Calculated properties

Calculations on Hf5Zr2N7 (C2/m) (+2% biaxial strain in the (010) plane) with PBE yield a N(E) within ~0.4 eV of EF of 0.317 states/eV per atom, an energy difference ΔE with respect to the unstrained lattice of 14.00 meV per atom and a ⟨σ∥⟩ (tension positive) of 9.448 GPa.
Calculations on GeSSe (Imma, no. 74) with r²SCAN+rVV10 yield a N(E) within ~0.4 eV of EF of 0.179 states/eV per atom.
Calculations on Co8W2NbTi (P3m1, no. 156) with rSCAN yield a N(E) within ~0.4 eV of EF of 1.145 states/eV per atom, a spin polarization around the Fermi energy of -23.18 % and a largest local spin magnetic moment μ_spin of 1.639 μB.
Calculations on ReSO6 (I4/mmm, no. 139) (at a pressure of 7.5 GPa) with PBEsol yield a N(E) within ~0.4 eV of EF of 0.269 states/eV per atom.
With LDA, we obtain for Co9Mg5P7 (P-6, no. 174) (uniaxial [0001] strain of +2%, laterally clamped) a N(E) within ~0.4 eV of EF of 0.648 states/eV per atom.
With PBEsol, we obtain for Sc5YN6 (P-3m1, no. 164) ((0001) in-plane biaxial strain of +2.4%, no out-of-plane cell relaxation) a N(E) within ~0.4 eV of EF of 0.040 states/eV per atom, an energy difference ΔE with respect to the unstrained lattice of 19.82 meV per atom and a ⟨σ∥⟩ (tension positive) of 11.02 GPa.
Calculations on NbTi3O8 (P2/m, no. 10) ((100) biaxial strain, ε = -3%) with PBE (remark: doubtful) yield a N(E) within ~0.4 eV of EF of 0.277 states/eV per atom.
With rev-vdW-DF2, we obtain for Ni11Ge2Se4 (P4mm) (-2.4% biaxial strain in the (001) plane) a N(E) within ~0.4 eV of EF of 0.660 states/eV per atom, an energy difference ΔE with respect to the unstrained lattice of 10.11 meV per atom and a ⟨σ∥⟩ (tension positive) of -5.076 GPa.
With r²SCAN+D3(BJ), we obtain for ReMo3S8 (P-6m2, no. 187) ((0001) biaxial strain, ε = -2.4%) a N(E) within ~0.4 eV of EF of 0.228 states/eV per atom, an energy difference ΔE with respect to the unstrained lattice of 13.63 meV per atom and a ⟨σ∥⟩ (tension positive) of -5.301 GPa.
Calculations on SnWS4 (P2/m, no. 10) with r²SCAN+rVV10 yield a N(E) within ~0.4 eV of EF of 0.333 states/eV per atom.
Calculations on Ni2Ir4Fe3Si3 (P-3m1, no. 164) with WC (remark: doubtful: the average over energy may be far from the value at the Fermi level itself, and can even change the other way) yield a N(E) within ~0.4 eV of EF of 0.828 states/eV per atom.
Calculations on V3NbO8 (C2/m, no. 12) with PBEsol (remark: doubtful: the average over energy may be far from the value at the Fermi level itself, and can even change the other way) yield a N(E) within ~0.4 eV of EF of 0.518 states/eV per atom and a spin polarization around the Fermi energy of 84.04 %.
With PBE, we obtain for NbTa5C2N4 (Cm, no. 8) (uniaxial [001] strain of -1.5%) a N(E) within ~0.4 eV of EF of 0.231 states/eV per atom, an energy difference ΔE with respect to the unstrained lattice of 3.423 meV per atom and a uniaxial stress (+ tensile, − compressive) of -6.012 GPa.
Calculations on TiWHf2O8 (C2/m, no. 12) ((010) biaxial strain, ε = +1.6%) with SCAN (remark: doubtful) yield a N(E) within ~0.4 eV of EF of 0.496 states/eV per atom.
Calculations on WMoAl10 (P312) (at 8 GPa) with r2SCAN yield a N(E) within ~0.4 eV of EF of 0.166 states/eV per atom.
With r2SCAN, we obtain for Mo3WC4 (P63/mmc, no. 194) ((0001) biaxial strain, ε = +1.2%) a N(E) within ~0.4 eV of EF of 0.350 states/eV per atom, an energy difference ΔE with respect to the unstrained lattice of 6.226 meV per atom and a ⟨σ∥⟩ (tension positive) of 7.739 GPa.
Calculations on Ni3CoSi8 (R-3m, no. 166) (uniaxial [100] strain of -1%) with LDA yield a N(E) within ~0.4 eV of EF of 0.209 states/eV per atom, an energy difference ΔE with respect to the unstrained lattice of 0.700 meV per atom and a uniaxial stress (+ tensile, − compressive) of -1.754 GPa.
With r²SCAN+rVV10, we obtain for AlB5N4P2 (Amm2, no. 38) a N(E) within ~0.4 eV of EF of 0.097 states/eV per atom.
Calculations on CGe4Si7 (Cm) with r2SCAN yield a N(E) within ~0.4 eV of EF of 0.074 states/eV per atom, a modulus of rigidity (Hill average) of 66.40 GPa, a Young's modulus E in the Hill approximation of 161.4 GPa, a Voigt-Reuss-Hill Poisson ratio ν_VRH of 0.216, a Vickers hardness predicted by an empirical model of 10.03 GPa and an isotropic aggregate VP of 7.109 km s⁻¹.
Calculations on Al9NbTaTi (Fmm2, no. 42) with PBEsol yield a N(E) within ~0.4 eV of EF of 0.273 states/eV per atom.
With PBEsol, we obtain for Zr4Al3C6 (P63/mmc) (-1.5% uniaxial strain along [0001]) a N(E) within ~0.4 eV of EF of 0.095 states/eV per atom, an energy difference ΔE with respect to the unstrained lattice of 3.087 meV per atom and a uniaxial stress (+ tensile, − compressive) of -5.261 GPa.
With PBE, we obtain for IrRu2NbO8 (Imm2, no. 44) (at a pressure of 10 GPa) a N(E) within ~0.4 eV of EF of 0.464 states/eV per atom.
Calculations on Co4NiSi10 (Immm) (+0.8% biaxial strain in the (001) plane) with PBEsol yield a N(E) within ~0.4 eV of EF of 0.299 states/eV per atom, an energy difference ΔE with respect to the unstrained lattice of 1.360 meV per atom and a ⟨σ∥⟩ (tension positive) of 2.285 GPa.
Calculations on RuCoNi2Ge4 (Pm) with r2SCAN yield a N(E) within ~0.4 eV of EF of 0.381 states/eV per atom.